Crystal, Symmetry, Case, Functional, Formation energy per atom [eV/atom]
Al₂CuCo, P2₁, -, PET-OMat-S (machine-learned potential), -0.37
In₄P₂SbAs, P4̄m2, 2/2 superlattice, DFT (r2SCAN), -0.31